Relaxed structures from a DFT study of these cases:
- interstitial F in Mo2C (Pbcn)
- a neutral C vacancy in Mo2C (Pbcn)
- F trapped at a vacancy of C in Mo2C (Pbcn)
- a neutral Mo vacancy in Mo2C (Pbcn)
- F trapped at a vacancy of Mo in Mo2C (Pbcn)
- F migration by the interstitial mechanism in Mo2C (Pbcn)

They can include metastable forms, forms that only their symmetry keeps from distorting, and reference structures, such as a clean host or a free molecule. Many lattices were held, and may come from another functional. Learned potentials proposed many of the starting structures, and made any amorphous part.

A supercell (48 C, 1 F and 96 Mo atoms), relaxed in r2SCAN:
145
Lattice="0 -6.053 -10.4277 0 -6.053 10.4277 -14.1713 -6.053 0" pbc="T T T"
C -9.446 -9.823 -9.127
C -2.373 -6.798 -9.133
Mo -10.605 -11.36 -8.22
Mo -5.935 -8.342 -8.243
Mo -1.181 -5.314 -8.233
Mo -13.022 -12.851 -7.488
Mo -8.237 -9.82 -7.42
Mo -3.612 -6.789 -7.443
C -11.856 -11.373 -6.517
C -9.416 -8.311 -6.538
C -4.767 -8.341 -6.522
C -2.331 -5.307 -6.517
Mo -1.509 -7.195 -5.854
Mo -10.563 -9.837 -5.661
Mo -10.657 -12.854 -5.621
Mo -5.943 -9.826 -5.625
Mo -5.894 -6.776 -5.63
F -0.099 -5.989 -5.091
Mo -12.904 -14.503 -4.817
Mo -8.281 -11.381 -4.8
Mo -8.235 -8.33 -4.807
Mo -3.613 -8.33 -4.778
Mo -3.525 -5.304 -4.807
Mo -12.653 -10.952 -4.57
C -11.858 -12.848 -3.91
C -9.409 -9.817 -3.91
C -4.762 -9.845 -3.894
C -0.009 -9.837 -3.897
C -7.091 -6.782 -3.913
C -2.347 -6.795 -3.905
C -0.088 -3.712 -3.871
Mo -10.64 -14.376 -3.02
Mo -10.561 -11.37 -2.988
Mo -5.893 -11.377 -3.016
Mo -10.642 -8.363 -3.028
Mo -5.939 -8.337 -3.011
Mo -1.23 -8.347 -3.026
Mo -5.881 -5.312 -3.022
Mo -1.158 -5.307 -2.964
Mo -12.979 -15.875 -2.177
Mo -12.984 -12.851 -2.177
Mo -8.273 -12.866 -2.19
Mo -8.238 -9.815 -2.19
Mo -3.529 -9.806 -2.201
Mo -8.293 -6.791 -2.197
Mo -3.579 -6.798 -2.2
Mo -3.53 -3.764 -2.197
Mo -12.981 -9.796 -2.132
C -9.442 -14.393 -1.299
C -11.799 -11.356 -1.293
C -7.09 -11.372 -1.302
C -2.371 -11.355 -1.308
C -9.447 -8.335 -1.309
C -4.732 -8.336 -1.301
C -0.006 -8.337 -1.31
C -7.084 -5.312 -1.307
C -2.364 -5.318 -1.309
C -0.002 -2.252 -1.281
Mo -10.642 -15.87 -0.417
Mo -10.602 -12.853 -0.406
Mo -5.883 -12.845 -0.409
Mo -10.637 -9.819 -0.416
Mo -5.933 -9.821 -0.417
Mo -1.209 -9.818 -0.412
Mo -10.606 -6.801 -0.406
Mo -5.89 -6.79 -0.409
Mo -1.16 -6.809 -0.413
Mo -5.925 -3.765 -0.418
Mo -1.202 -3.768 -0.429
Mo -13.012 -17.395 0.41
Mo -12.967 -14.393 0.415
Mo -8.243 -14.39 0.417
Mo -13.01 -11.377 0.41
Mo -8.289 -11.364 0.409
Mo -3.573 -11.355 0.406
Mo -12.971 -8.334 0.425
Mo -8.248 -8.337 0.414
Mo -3.531 -8.34 0.414
Mo -8.29 -5.314 0.407
Mo -3.564 -5.301 0.397
Mo -3.534 -2.285 0.413
C -11.805 -12.853 1.307
C -7.084 -12.839 1.3
C -9.445 -9.82 1.308
C -4.734 -9.815 1.297
C -0.004 -9.821 1.311
C -11.802 -6.785 1.3
C -7.092 -6.79 1.305
C -2.374 -6.794 1.294
C -4.725 -3.77 1.305
C -0.001 -3.794 1.281
Mo -1.188 -2.3 2.138
Mo -10.649 -14.406 2.199
Mo -10.598 -11.375 2.194
Mo -5.902 -11.344 2.188
Mo -10.639 -8.34 2.192
Mo -5.935 -8.339 2.192
Mo -1.197 -8.332 2.18
Mo -5.882 -5.313 2.194
Mo -1.172 -5.321 2.187
Mo -12.957 -15.865 3.031
Mo -13.001 -12.838 3.028
Mo -8.283 -12.832 3.014
Mo -12.964 -9.866 2.99
Mo -8.244 -9.807 3.021
Mo -3.537 -9.832 3.018
Mo -8.295 -6.789 3.02
Mo -3.581 -6.79 3.002
Mo -3.531 -3.742 3.024
C -14.167 -14.368 3.899
C -11.788 -11.368 3.918
C -7.095 -11.349 3.912
C -14.075 -8.366 3.883
C -9.459 -8.331 3.91
C -4.726 -8.339 3.905
C -7.083 -5.321 3.909
C -2.392 -5.307 3.891
Mo -10.604 -12.857 4.798
Mo -10.669 -9.806 4.815
Mo -5.918 -9.819 4.806
Mo -1.263 -9.711 4.817
Mo -5.88 -6.793 4.801
Mo -1.185 -6.793 4.781
Mo -1.167 -3.813 4.786
Mo -13.004 -14.333 5.641
Mo -12.991 -11.362 5.646
Mo -8.294 -11.362 5.623
Mo -8.258 -8.334 5.62
Mo -3.503 -8.35 5.608
Mo -3.569 -5.298 5.625
C -11.778 -12.846 6.536
C -9.447 -9.815 6.521
C -4.716 -9.823 6.514
C -7.078 -6.807 6.514
C -2.388 -6.785 6.507
Mo -10.593 -11.363 7.422
Mo -5.93 -8.349 7.405
Mo -1.213 -8.281 7.444
Mo -1.173 -5.316 7.399
Mo -13 -12.833 8.24
Mo -8.24 -9.816 8.234
Mo -3.576 -6.781 8.232
C -11.799 -11.36 9.13
C -4.726 -8.337 9.118
Mo -1.167 -6.777 10.016

A supercell (48 C, 1 F and 96 Mo atoms), relaxed in r2SCAN:
145
Lattice="0 -6.053 -10.4277 0 -6.053 10.4277 -14.1713 -6.053 0" pbc="T T T"
C -2.36 -6.829 -9.155
C -9.446 -9.825 -9.123
Mo -10.585 -11.379 -8.22
Mo -5.94 -8.334 -8.219
Mo -1.156 -5.296 -8.238
Mo -13.003 -12.85 -7.408
Mo -8.247 -9.819 -7.407
Mo -3.561 -6.806 -7.416
C -11.804 -11.367 -6.52
C -9.447 -8.341 -6.517
C -4.725 -8.336 -6.519
C -2.367 -5.315 -6.509
Mo -10.603 -12.85 -5.629
Mo -10.648 -9.819 -5.628
Mo -5.937 -9.817 -5.631
Mo -5.894 -6.798 -5.63
Mo -1.165 -6.799 -5.632
Mo -12.971 -14.397 -4.802
Mo -13.004 -11.371 -4.809
Mo -8.309 -11.379 -4.815
Mo -12.955 -8.334 -4.815
Mo -8.243 -8.347 -4.804
Mo -3.529 -8.338 -4.804
Mo -3.567 -5.315 -4.799
C -11.812 -12.856 -3.917
C -7.107 -12.846 -3.92
C -14.138 -9.85 -3.926
C -9.449 -9.825 -3.912
C -4.735 -9.809 -3.916
C -0.012 -9.832 -3.91
C -7.095 -6.799 -3.916
C -2.361 -6.798 -3.912
Mo -1.077 -2.308 -3.103
Mo -10.653 -14.396 -3.024
Mo -10.608 -11.372 -3.031
Mo -5.917 -11.339 -3.037
Mo -10.645 -8.342 -3.02
Mo -5.922 -8.322 -3.016
Mo -1.198 -8.341 -3.029
Mo -5.899 -5.31 -3.005
Mo -1.164 -5.311 -3.017
Mo -12.967 -15.878 -2.204
Mo -13.007 -12.851 -2.194
Mo -8.293 -12.844 -2.192
Mo -12.928 -9.835 -2.197
Mo -8.258 -9.814 -2.194
Mo -3.52 -9.812 -2.199
Mo -8.288 -6.8 -2.197
Mo -3.566 -6.791 -2.193
Mo -3.652 -3.874 -2.196
C -14.17 -14.392 -1.314
C -9.45 -14.394 -1.306
C -11.792 -11.379 -1.307
C -7.103 -11.354 -1.299
C -2.361 -11.395 -1.304
C -14.134 -8.331 -1.294
C -9.444 -8.341 -1.301
C -4.725 -8.339 -1.293
C -7.103 -5.325 -1.3
C -2.362 -5.308 -1.304
F -2.362 -1.867 -1.304
Mo -10.636 -15.867 -0.413
Mo -10.606 -12.853 -0.41
Mo -5.925 -12.85 -0.409
Mo -10.642 -9.824 -0.409
Mo -5.928 -9.825 -0.404
Mo -1.203 -9.812 -0.408
Mo -10.601 -6.791 -0.415
Mo -5.887 -6.798 -0.413
Mo -1.157 -6.791 -0.414
Mo -1.071 -3.875 -0.411
Mo -5.967 -3.782 -0.41
Mo -12.977 -17.392 0.43
Mo -12.973 -14.375 0.409
Mo -8.25 -14.394 0.413
Mo -12.996 -11.363 0.398
Mo -8.291 -11.369 0.418
Mo -3.54 -11.38 0.41
Mo -12.932 -8.345 0.419
Mo -8.242 -8.342 0.417
Mo -3.525 -8.341 0.421
Mo -8.286 -5.319 0.424
Mo -3.559 -5.311 0.409
Mo -3.646 -2.308 0.496
C -14.16 -15.862 1.309
C -11.799 -12.852 1.309
C -7.098 -12.844 1.315
C -14.143 -9.821 1.323
C -9.44 -9.823 1.308
C -4.711 -9.832 1.303
C -11.787 -6.793 1.313
C -7.083 -6.803 1.309
C -2.362 -6.798 1.304
C -4.756 -3.796 1.319
Mo -10.651 -14.4 2.196
Mo -10.611 -11.367 2.189
Mo -5.878 -11.366 2.192
Mo -10.644 -8.348 2.196
Mo -5.923 -8.344 2.195
Mo -1.194 -8.338 2.197
Mo -5.891 -5.318 2.202
Mo -1.156 -5.315 2.192
Mo -1.209 -2.29 2.179
Mo -12.957 -15.87 3.025
Mo -13.001 -12.851 3.022
Mo -8.288 -12.845 3.026
Mo -12.964 -9.817 3.028
Mo -8.239 -9.816 3.018
Mo -3.514 -9.82 3.025
Mo -8.292 -6.797 3.022
Mo -3.558 -6.799 3.024
Mo -3.523 -3.766 3.022
C -14.17 -14.389 3.911
C -11.809 -11.366 3.913
C -7.086 -11.365 3.908
C -9.447 -8.346 3.91
C -4.72 -8.338 3.913
C -7.09 -5.314 3.913
C -2.356 -5.315 3.902
C -0.003 -2.285 3.907
Mo -10.606 -12.845 4.795
Mo -10.655 -9.816 4.803
Mo -5.931 -9.816 4.793
Mo -1.2 -9.82 4.798
Mo -5.892 -6.796 4.801
Mo -1.162 -6.806 4.809
Mo -1.209 -3.767 4.795
Mo -13.016 -11.366 5.629
Mo -8.284 -11.367 5.631
Mo -8.251 -8.348 5.625
Mo -3.514 -8.343 5.641
Mo -3.567 -5.296 5.63
C -11.796 -12.844 6.505
C -9.454 -9.823 6.513
C -4.751 -9.821 6.497
C -2.364 -6.83 6.547
Mo -10.603 -11.369 7.403
Mo -5.962 -8.345 7.401
Mo -1.183 -5.328 7.41
Mo -3.791 -6.58 8.098
Mo -12.969 -12.85 8.229
Mo -8.253 -9.824 8.229
C -11.791 -11.354 9.119
C -4.761 -8.331 9.114
Mo -0.932 -6.58 10.15

A supercell (47 C, 1 F and 96 Mo atoms), relaxed in r2SCAN:
144
Lattice="0 -6.053 -10.4277 0 -6.053 10.4277 -14.1713 -6.053 0" pbc="T T T"
Mo -13.002 -11.365 -10.011
C -9.443 -9.817 -9.125
C -2.369 -6.797 -9.125
Mo -10.602 -11.367 -8.252
Mo -5.928 -8.338 -8.237
Mo -1.164 -5.325 -8.235
Mo -13.012 -12.859 -7.41
Mo -8.235 -9.816 -7.413
Mo -3.569 -6.794 -7.409
C -11.759 -11.357 -6.565
C -9.44 -8.337 -6.519
C -4.726 -8.343 -6.524
C -2.356 -5.293 -6.514
Mo -10.595 -12.858 -5.635
Mo -10.647 -9.792 -5.618
Mo -5.925 -9.826 -5.629
Mo -5.897 -6.808 -5.633
Mo -1.183 -6.798 -5.638
Mo -1.17 -3.781 -5.592
Mo -13.04 -11.333 -5.01
Mo -12.977 -14.357 -4.783
Mo -8.278 -11.37 -4.808
Mo -12.961 -8.37 -4.787
Mo -8.229 -8.351 -4.811
Mo -3.537 -8.345 -4.805
Mo -3.605 -5.302 -4.837
C -11.822 -12.791 -3.94
C -7.087 -12.848 -3.913
C -9.438 -9.825 -3.915
C -4.722 -9.833 -3.91
C -0.006 -9.815 -3.909
C -7.088 -6.801 -3.91
C -2.414 -6.81 -3.923
Mo -1.46 -5.226 -3.087
Mo -1.188 -2.339 -3.078
Mo -10.639 -14.379 -3.024
Mo -10.564 -11.393 -3.016
Mo -5.88 -11.372 -3.02
F -13.625 -11.258 -2.986
Mo -10.643 -8.333 -3.018
Mo -5.926 -8.349 -3.022
Mo -1.207 -8.328 -3.015
Mo -5.893 -5.319 -3.017
Mo -12.97 -15.884 -2.194
Mo -8.291 -12.847 -2.193
Mo -8.236 -9.818 -2.195
Mo -3.519 -9.822 -2.195
Mo -8.286 -6.789 -2.198
Mo -3.595 -6.818 -2.184
Mo -3.56 -3.754 -2.206
Mo -12.838 -13.041 -2.07
Mo -12.788 -9.583 -2.099
C -9.44 -14.397 -1.304
C -7.086 -11.365 -1.304
C -2.36 -11.371 -1.307
C -11.778 -11.345 -1.3
C -4.737 -8.36 -1.294
C -0.041 -8.365 -1.281
C -9.427 -8.332 -1.299
C -7.091 -5.313 -1.304
C -2.416 -5.313 -1.283
C -0.052 -2.257 -1.314
Mo -10.641 -15.876 -0.412
Mo -10.601 -12.863 -0.403
Mo -5.882 -12.836 -0.41
Mo -10.631 -9.805 -0.417
Mo -5.924 -9.828 -0.406
Mo -1.204 -9.835 -0.4
Mo -10.595 -6.793 -0.409
Mo -5.888 -6.801 -0.414
Mo -1.159 -6.783 -0.423
Mo -5.93 -3.764 -0.414
Mo -1.231 -3.748 -0.427
Mo -12.974 -14.385 0.429
Mo -8.243 -14.391 0.412
Mo -13.004 -11.365 0.399
Mo -8.277 -11.363 0.419
Mo -3.573 -11.377 0.403
Mo -12.988 -8.341 0.423
Mo -8.24 -8.344 0.418
Mo -3.526 -8.34 0.416
Mo -8.284 -5.313 0.41
Mo -3.582 -5.324 0.421
Mo -3.52 -2.297 0.407
C -11.81 -12.84 1.31
C -7.087 -12.842 1.304
C -9.436 -9.824 1.314
C -4.715 -9.825 1.31
C -0.003 -9.833 1.316
C -11.807 -6.801 1.297
C -7.088 -6.796 1.306
C -2.351 -6.797 1.299
C -4.728 -3.768 1.302
C -0.015 -3.777 1.293
Mo -10.641 -14.383 2.193
Mo -10.601 -11.366 2.206
Mo -5.878 -11.37 2.2
Mo -10.651 -8.346 2.183
Mo -5.921 -8.341 2.193
Mo -1.193 -8.335 2.191
Mo -5.883 -5.319 2.192
Mo -1.16 -5.314 2.197
Mo -1.212 -2.291 2.195
Mo -12.967 -15.86 3.022
Mo -13.014 -12.85 3.024
Mo -8.287 -12.843 3.019
Mo -12.98 -9.815 3.02
Mo -8.247 -9.82 3.029
Mo -3.517 -9.815 3.032
Mo -8.281 -6.794 3.019
Mo -3.56 -6.801 3.02
Mo -3.53 -3.777 3.02
C -11.82 -11.361 3.908
C -7.085 -11.367 3.91
C -9.453 -8.339 3.906
C -4.728 -8.339 3.912
C 0 -8.349 3.929
C -7.083 -5.314 3.904
C -2.361 -5.322 3.914
C -0.006 -2.278 3.916
Mo -10.62 -12.851 4.792
Mo -10.656 -9.813 4.802
Mo -5.932 -9.819 4.798
Mo -5.88 -6.792 4.798
Mo -1.155 -6.808 4.802
Mo -1.201 -3.778 4.801
Mo -12.999 -11.354 5.64
Mo -8.288 -11.367 5.629
Mo -8.246 -8.344 5.624
Mo -3.525 -8.341 5.626
Mo -3.561 -5.324 5.629
C -11.816 -12.86 6.512
C -9.446 -9.826 6.507
C -4.745 -9.814 6.51
C -2.34 -6.825 6.523
Mo -10.619 -11.357 7.398
Mo -5.933 -8.339 7.404
Mo -1.174 -5.301 7.386
Mo -13.016 -12.842 8.229
Mo -8.254 -9.824 8.23
Mo -3.55 -6.815 8.234
C -11.799 -11.37 9.128
C -4.746 -8.321 9.131
Mo -1.155 -6.777 10.028

A supercell (47 C, 1 F and 96 Mo atoms), relaxed in r2SCAN:
144
Lattice="0 -6.053 -10.4277 0 -6.053 10.4277 -14.1713 -6.053 0" pbc="T T T"
Mo -13.011 -11.37 -10.011
C -9.446 -9.817 -9.124
C -2.375 -6.798 -9.123
Mo -10.612 -11.348 -8.233
Mo -5.926 -8.339 -8.234
Mo -1.172 -5.319 -8.239
Mo -13.022 -12.885 -7.416
Mo -8.239 -9.825 -7.411
Mo -3.592 -6.778 -7.416
C -11.82 -11.336 -6.499
C -9.419 -8.316 -6.523
C -4.725 -8.337 -6.516
C -2.369 -5.296 -6.514
Mo -10.578 -9.79 -5.709
Mo -10.623 -12.821 -5.627
Mo -5.925 -9.82 -5.622
Mo -5.898 -6.8 -5.636
Mo -1.214 -6.83 -5.644
Mo -1.198 -3.79 -5.569
Mo -13.278 -11.687 -4.983
Mo -12.972 -14.404 -4.814
Mo -8.262 -11.341 -4.792
Mo -8.231 -8.345 -4.78
Mo -3.539 -8.348 -4.794
Mo -3.57 -5.319 -4.803
F -12.322 -10.056 -4.015
C -11.802 -12.8 -3.909
C -7.082 -12.85 -3.911
C -9.519 -9.835 -3.899
C -4.719 -9.827 -3.906
C -0.004 -9.829 -3.901
C -7.079 -6.791 -3.911
C -2.371 -6.786 -3.9
Mo -1.192 -2.351 -3.081
Mo -10.662 -14.398 -3.021
Mo -5.885 -11.369 -3.021
Mo -5.924 -8.343 -3.014
Mo -1.206 -8.34 -3.016
Mo -10.55 -8.226 -3.007
Mo -5.886 -5.311 -3.017
Mo -1.161 -5.261 -3.045
Mo -10.427 -11.5 -2.914
Mo -12.979 -15.874 -2.188
Mo -13.004 -12.822 -2.212
Mo -8.297 -12.837 -2.19
Mo -8.227 -9.815 -2.198
Mo -3.513 -9.82 -2.191
Mo -8.281 -6.795 -2.205
Mo -3.547 -6.791 -2.188
Mo -3.51 -3.752 -2.206
Mo -13.033 -9.801 -2.027
C -14.166 -14.378 -1.309
C -9.445 -14.395 -1.305
C -11.794 -11.367 -1.318
C -7.074 -11.357 -1.294
C -2.355 -11.367 -1.301
C -9.428 -8.337 -1.278
C -4.711 -8.334 -1.305
C -7.082 -5.304 -1.301
C -2.358 -5.304 -1.313
C -0.036 -2.26 -1.305
Mo -10.651 -15.867 -0.41
Mo -10.608 -12.865 -0.4
Mo -5.87 -12.833 -0.408
Mo -10.656 -9.806 -0.412
Mo -5.922 -9.81 -0.413
Mo -1.2 -9.819 -0.412
Mo -10.598 -6.78 -0.406
Mo -5.887 -6.794 -0.42
Mo -1.156 -6.792 -0.413
Mo -5.931 -3.759 -0.411
Mo -1.203 -3.771 -0.423
Mo -1.158 -0.738 -0.399
Mo -12.972 -14.392 0.415
Mo -8.238 -14.391 0.412
Mo -13.014 -11.354 0.403
Mo -8.282 -11.364 0.417
Mo -3.567 -11.367 0.408
Mo -12.984 -8.334 0.429
Mo -8.24 -8.34 0.419
Mo -3.518 -8.343 0.41
Mo -8.276 -5.302 0.419
Mo -3.566 -5.317 0.41
Mo -3.526 -2.291 0.41
C -11.819 -12.848 1.313
C -7.08 -12.845 1.3
C -9.447 -9.82 1.304
C -4.716 -9.816 1.307
C -0.001 -9.829 1.307
C -11.796 -6.792 1.292
C -7.082 -6.793 1.306
C -2.365 -6.793 1.299
C -4.723 -3.768 1.302
C -0.017 -3.776 1.302
Mo -10.649 -14.392 2.194
Mo -10.613 -11.361 2.189
Mo -5.875 -11.364 2.193
Mo -10.653 -8.334 2.186
Mo -5.927 -8.344 2.198
Mo -1.206 -8.342 2.185
Mo -5.885 -5.313 2.191
Mo -1.171 -5.315 2.197
Mo -1.222 -2.296 2.186
Mo -12.983 -15.883 3.043
Mo -13.011 -12.855 3.033
Mo -8.276 -12.845 3.02
Mo -12.978 -9.83 3.011
Mo -8.246 -9.814 3.021
Mo -3.51 -9.808 3.031
Mo -8.29 -6.79 3.02
Mo -3.564 -6.794 3.021
Mo -3.527 -3.769 3.023
C -11.807 -11.359 3.909
C -7.085 -11.355 3.907
C -0.045 -8.358 3.901
C -9.46 -8.322 3.911
C -4.729 -8.339 3.913
C -7.078 -5.314 3.907
C -2.372 -5.322 3.911
C -0.023 -2.315 3.897
Mo -10.594 -12.829 4.797
Mo -10.644 -9.811 4.788
Mo -5.934 -9.815 4.804
Mo -5.885 -6.793 4.799
Mo -1.173 -6.818 4.815
Mo -1.2 -3.803 4.803
Mo -13.022 -14.266 5.549
Mo -13.013 -11.381 5.623
Mo -8.286 -11.359 5.627
Mo -3.522 -8.351 5.627
Mo -8.244 -8.331 5.618
Mo -3.563 -5.323 5.635
C -11.795 -12.831 6.521
C -9.444 -9.809 6.506
C -4.73 -9.824 6.521
C -2.351 -6.826 6.532
Mo -10.607 -11.348 7.412
Mo -5.925 -8.344 7.406
Mo -1.163 -5.32 7.402
Mo -13.008 -12.86 8.229
Mo -8.251 -9.825 8.233
Mo -3.547 -6.808 8.24
C -11.819 -11.364 9.126
C -4.725 -8.338 9.12

A supercell (48 C, 1 F and 95 Mo atoms), relaxed in r2SCAN:
144
Lattice="0 -6.053 -10.4277 0 -6.053 10.4277 -14.1713 -6.053 0" pbc="T T T"
C -9.435 -9.817 -9.123
C -2.299 -6.819 -9.138
Mo -10.604 -11.358 -8.23
Mo -5.928 -8.338 -8.231
Mo -1.174 -5.365 -8.205
Mo -13.012 -12.845 -7.416
Mo -8.245 -9.82 -7.404
Mo -3.575 -6.778 -7.406
C -11.809 -11.362 -6.521
C -9.455 -8.335 -6.513
C -4.725 -8.338 -6.519
C -2.358 -5.316 -6.524
Mo -10.596 -12.847 -5.629
Mo -10.648 -9.817 -5.625
Mo -5.927 -9.82 -5.63
Mo -5.89 -6.8 -5.626
Mo -1.158 -6.809 -5.616
Mo -12.965 -14.394 -4.793
Mo -13.008 -11.382 -4.806
Mo -8.284 -11.369 -4.806
Mo -12.978 -8.33 -4.789
Mo -8.251 -8.339 -4.797
Mo -3.531 -8.338 -4.796
Mo -3.569 -5.311 -4.813
C -14.163 -15.87 -3.907
C -11.798 -12.854 -3.91
C -7.08 -12.849 -3.909
C -9.447 -9.823 -3.907
C -4.728 -9.82 -3.913
C -7.088 -6.793 -3.904
C -2.377 -6.795 -3.916
C -0.017 -3.796 -3.94
Mo -10.641 -14.398 -3.011
Mo -10.582 -11.384 -3.019
Mo -5.863 -11.372 -3.017
Mo -10.655 -8.334 -3.02
Mo -5.937 -8.346 -3.017
Mo -1.195 -8.328 -3.03
Mo -5.885 -5.308 -3.024
Mo -1.161 -5.339 -3.023
Mo -1.196 -2.332 -3.036
Mo -12.935 -9.877 -2.276
Mo -12.976 -15.893 -2.177
Mo -12.999 -12.85 -2.186
Mo -8.283 -12.841 -2.196
Mo -8.244 -9.817 -2.188
Mo -3.521 -9.797 -2.199
Mo -8.289 -6.789 -2.186
Mo -3.572 -6.792 -2.198
Mo -3.512 -3.738 -2.185
C -14.152 -8.482 -1.383
C -9.427 -14.384 -1.308
C -11.79 -11.375 -1.3
C -7.082 -11.36 -1.301
C -2.306 -11.391 -1.304
C -9.452 -8.341 -1.302
C -4.735 -8.337 -1.303
C 0.001 -8.325 -1.306
C -7.077 -5.306 -1.298
C -2.385 -5.31 -1.317
Mo -10.622 -15.887 -0.42
Mo -10.611 -12.862 -0.412
Mo -5.88 -12.842 -0.414
Mo -10.673 -9.805 -0.395
Mo -5.92 -9.823 -0.403
Mo -1.244 -9.786 -0.425
Mo -10.636 -6.804 -0.412
Mo -5.879 -6.788 -0.411
Mo -1.174 -6.783 -0.431
Mo -5.918 -3.754 -0.423
Mo -1.201 -3.781 -0.428
F -14.095 -6.453 -0.233
Mo -12.993 -14.381 0.423
Mo -8.237 -14.393 0.411
Mo -8.286 -11.364 0.413
Mo -3.484 -11.396 0.408
Mo -12.998 -11.34 0.422
Mo -13.006 -8.367 0.364
Mo -8.247 -8.341 0.411
Mo -3.509 -8.349 0.405
Mo -8.28 -5.314 0.42
Mo -3.576 -5.311 0.412
Mo -3.495 -2.259 0.445
Mo -12.809 -17.149 0.566
C -11.806 -12.843 1.309
C -7.089 -12.843 1.303
C -4.691 -9.851 1.289
C -9.454 -9.817 1.304
C -0.107 -9.816 1.317
C -11.837 -6.813 1.298
C -7.073 -6.801 1.302
C -2.375 -6.788 1.296
C -0.025 -3.754 1.305
C -4.708 -3.745 1.295
Mo -10.643 -14.391 2.192
Mo -10.606 -11.363 2.207
Mo -5.879 -11.367 2.193
Mo -5.921 -8.354 2.184
Mo -10.653 -8.331 2.195
Mo -1.212 -8.311 2.211
Mo -5.887 -5.299 2.186
Mo -1.161 -5.324 2.196
Mo -1.232 -2.304 2.221
Mo -12.989 -15.866 3.031
Mo -8.29 -12.851 3.021
Mo -13.012 -12.838 3.018
Mo -12.985 -9.823 3.025
Mo -8.244 -9.823 3.021
Mo -3.53 -9.813 3.023
Mo -8.266 -6.809 3.02
Mo -3.573 -6.782 3.017
Mo -3.517 -3.753 3.018
C -11.808 -11.365 3.917
C -7.082 -11.367 3.906
C -14.16 -8.338 3.919
C -9.445 -8.342 3.909
C -4.727 -8.337 3.905
C -0.003 -8.319 3.92
C -7.082 -5.316 3.906
C -2.371 -5.308 3.909
Mo -10.623 -12.857 4.825
Mo -10.647 -9.819 4.801
Mo -5.924 -9.821 4.801
Mo -1.204 -9.814 4.789
Mo -5.883 -6.793 4.8
Mo -1.163 -6.786 4.807
Mo -1.204 -3.769 4.803
Mo -13.02 -11.356 5.627
Mo -8.281 -11.365 5.626
Mo -8.242 -8.339 5.633
Mo -3.526 -8.333 5.63
Mo -3.558 -5.311 5.638
C -11.838 -12.843 6.538
C -9.448 -9.826 6.518
C -4.716 -9.818 6.521
C -2.359 -6.811 6.539
Mo -10.61 -11.359 7.413
Mo -5.917 -8.339 7.414
Mo -1.199 -5.296 7.395
Mo -13.078 -12.907 8.221
Mo -8.236 -9.82 8.23
Mo -3.586 -6.709 8.236
C -11.835 -11.393 9.112
C -4.686 -8.302 9.134
